DFT results

Ti2PTe (R3m) was studied in r2SCAN meta-GGA, where its ρλ product along the least favorable axis equals 14.2 ×10⁻¹⁶ Ω m².

Within r2SCAN meta-GGA, Hf2Pd3In (Cmmm) is found to have a ρλ product along the least favorable axis of 34.4 ×10⁻¹⁶ Ω m².

SrCa3 (Pmm2) was studied in r2SCAN meta-GGA, where its ρλ product along the least favorable axis equals 85.7 ×10⁻¹⁶ Ω m² and its spin polarization of the current equals -52 %.

Y5CuZn4 (P4/mmm) was studied in r2SCAN meta-GGA, where its ρλ product along the least favorable axis equals 16.7 ×10⁻¹⁶ Ω m².

Ca4AgGa (P4/mmm) was studied in r2SCAN meta-GGA, where its ρλ product along the least favorable axis equals 16.4 ×10⁻¹⁶ Ω m².

Within r2SCAN meta-GGA, Ti3Co5B2 (P4/mbm) is found to have a ρλ product along the least favorable axis of 88.7 ×10⁻¹⁶ Ω m².

Fe15ZnAl4 (P4/mmm) was studied in r2SCAN meta-GGA, where its ρλ product along the least favorable axis equals 21.3 ×10⁻¹⁶ Ω m² and its spin polarization of the current equals 32 %.

Within r2SCAN meta-GGA, CrFeAlB2 (Amm2) is found to have a ρλ product along the least favorable axis of 76.0 ×10⁻¹⁶ Ω m² and a spin polarization of the current of 70 %.

Within r2SCAN meta-GGA, Zr3Ta2Ge3 (P6_3/mcm) is found to have a ρλ product along the least favorable axis of 32.6 ×10⁻¹⁶ Ω m².

Y2Ni5Cu5 (Pmmm) was studied in r2SCAN meta-GGA, where its ρλ product along the least favorable axis equals 18.7 ×10⁻¹⁶ Ω m².

Within r2SCAN meta-GGA, Sc2NiAl (P4/mmm) is found to have a ρλ product along the least favorable axis of 34.6 ×10⁻¹⁶ Ω m².

Within r2SCAN meta-GGA, Y4CS (P2/m) is found to have a ρλ product along the least favorable axis of 130 ×10⁻¹⁶ Ω m².